formula  symmetry  system  method  remark  result  experimental value
bilayer with BN on top of In2Se3-down  -  -  r²SCAN+rVV10  -  areal binding energy 13.8 meV Å⁻²; d$_{int}$ 3.55 Å; interface dipole barrier -0.109 eV  -
hexagonal WC(10$\bar{1}$1)/monoclinic In$_6$S$_7$(001)  -  -  r²SCAN+rVV10  this method failed a lab check: work of separation  work per unit area to separate the interface into two free surfaces 2.32 J m-2  -
orthorhombic Pt$_2$Ge$_3$(100)/tetragonal InGaSb$_2$(100) [zincblende (110)]  -  -  r²SCAN+rVV10  -  minimum distance across the interface d$_{min}$ 2.43 Å; potential step due to the interface dipole 0.266 eV  -
Cmcm TiSi2(010) on I4/mcm Co2B(211)  -  -  r²SCAN+rVV10  -  work per unit area to separate the interface into two free surfaces 4.31 J m-2; minimum distance across the interface d$_{min}$ 2.10 Å; ΔΦ (film relative to the substrate) 0.267 eV  -
tetragonal YSi$_2$(101)/triclinic HfZrO$_4$(110) [baddeleyite (110)]  -  -  r²SCAN+rVV10  -  minimum distance across the interface d$_{min}$ 2.17 Å; potential step due to the interface dipole 0.101 eV  -
Pnnm InS(010) on I4/mmm Bi2O2Te(101)  -  -  r²SCAN+rVV10 with HSE06 band edges  -  barrier height for holes going from the film to the substrate -1.87 eV; barrier height for electrons going from the substrate to the film -0.186 eV  -
cubic Na$_2$S(111)/tetragonal BaS$_3$(100), fit 2  -  -  r²SCAN+rVV10  -  work per unit area to separate the interface into two free surfaces 0.309 J m-2; minimum distance across the interface d$_{min}$ 2.66 Å; potential step due to the interface dipole -0.960 eV  -
tetragonal LaOF(101)/orthorhombic CaH$_2$(001)  -  -  r²SCAN+rVV10  -  work per unit area to separate the interface into two free surfaces 0.775 J m-2; minimum distance across the interface d$_{min}$ 2.24 Å; potential step due to the interface dipole 0.146 eV  -
Fm-3m Pt(100) on P4/nbm BaAl2Te4(100)  -  -  r²SCAN+rVV10  -  minimum distance across the interface d$_{min}$ 2.40 Å; potential step due to the interface dipole 1.13 eV  -
Ga1 Ta2  I4/mcm  -  r2SCAN  -  computed band-gap energy 0.00 eV  -
cubic Si(111) with a cubic Cs$_2$TeBr$_6$(111) overlayer  -  -  r²SCAN+rVV10 with HSE06 band edges  -  barrier height for holes going from the film to the substrate -1.45 eV; barrier height for electrons going from the substrate to the film -0.133 eV  -
Fm-3m MgO(100) on Fd-3m Ge(100), fit 3  -  -  r²SCAN+rVV10 with HSE06 band edges  -  barrier height for holes going from the film to the substrate -2.17 eV; barrier height for electrons going from the substrate to the film 3.85 eV  the interface of Ge with MgO: valence band offset = 3.68 eV (Ge's edge is the higher, MgO film on n-type Ge(001), XPS core-level), conduction band offset = 3.48 eV (MgO's edge is the higher, from measured valence offset and band gaps 7.83 and 0.67 eV, XPS core-level)
CdS$_{0.625}$Se$_{0.375}$/Hg$_{0.1875}$Cd$_{0.8125}$S heterojunction on InP(001)  -  -  HSE06 + spin-orbit coupling  -  barrier height for electrons going from the first layer to the second layer -0.184 eV; barrier height for holes going from the first layer to the second layer 0.175 eV; computed band gap E$_g$ of the first layer 1.74 eV; computed band gap E$_g$ of the second layer 1.73 eV  -
β-YSF(0001) with a hexagonal LaSeF(0001) overlayer, fit 3  -  -  r²SCAN+rVV10 with HSE06 band edges  -  barrier height for holes going from the film to the substrate -0.205 eV; barrier height for electrons going from the substrate to the film -1.29 eV  -
hexagonal MoSe$_2$(0001) with an orthorhombic PdS$_2$(001) overlayer  -  -  r²SCAN+rVV10 with HSE06 band edges  -  barrier height for holes going from the film to the substrate -0.0160 eV; barrier height for electrons going from the substrate to the film -0.512 eV  -
orthorhombic Pd$_2$B(010) on top of orthorhombic PbO(100)  -  -  r²SCAN+rVV10 with HSE06 band edges  this method failed a lab check: a barrier's change between two metals on one substrate  n-type SBH 1.03 eV; p-type SBH 1.87 eV  -
cubic ZrO$_2$(110) with a zinc-blende ZnTe(110) overlayer  -  -  r²SCAN+rVV10 with HSE06 band edges  -  barrier height for holes going from the film to the substrate 2.58 eV; barrier height for electrons going from the substrate to the film -0.383 eV  -
cubic CoSi(100)/hexagonal WC(10$\bar{1}$0)  -  -  r²SCAN+rVV10  -  work per unit area to separate the interface into two free surfaces 4.21 J m-2; minimum distance across the interface d$_{min}$ 1.92 Å; ΔΦ (film relative to the substrate) -0.807 eV  -
Hf1 N5 Sc4  Immm  -  r2SCAN  -  bulk modulus B 226 GPa  -
rhombohedral Sb(0001)/chalcopyrite CaGeN$_2$(110)  -  -  r²SCAN+rVV10  -  minimum distance across the interface d$_{min}$ 2.04 Å; potential step due to the interface dipole 1.21 eV  -
Ca(OH)2 on ZrS2  -  -  r²SCAN+rVV10 with HSE06 band edges  this method failed a lab check: barrier for holes  barrier height for holes going from the bottom layer to the top layer -0.747 eV  -
tetragonal AgIn$_5$Se$_8$(001) with a Ruddlesden-Popper Ba$_2$ZrS$_4$(001) overlayer  -  -  r²SCAN+rVV10 with HSE06 band edges  -  barrier height for holes going from the film to the substrate 0.194 eV; barrier height for electrons going from the substrate to the film 0.374 eV  -
cubic SrN$_2$O$_6$(110)/chalcopyrite AgAlTe$_2$(110)  -  -  r²SCAN+rVV10  -  work per unit area to separate the interface into two free surfaces 0.336 J m-2; minimum distance across the interface d$_{min}$ 1.89 Å; potential step due to the interface dipole -0.806 eV  -
Ba1 Mg5 Sn2  Immm  (011) surface plane  r2SCAN  -  specific surface energy 0.70 J m-2  -